DFT results

Calculations on epsilon-hafnium dihydride (I4/mmm, tetragonal) with r²SCAN (remark: metallic, and in good metals electrons carry most of the heat) yield an electronic thermal conductivity by Wiedemann Franz at 300 K of 55.00 W/(m K), a Debye mean of the sound speeds of 1.61 km/s, a highest sound speed in any direction of 4.64 km/s, a lowest sound speed in any direction of 0.48 km/s, an acoustic impedance of a polycrystal of 46.5 MRayl and a least lattice thermal conductivity at 300 K by Cahill's model of 0.83 W/(m K).